## Cd2HfTiO6 (space group R3), +3% uniaxial strain along [0001], other dimensions held
DFT-r2SCAN results
CBM effective mass: 0.79 mₑ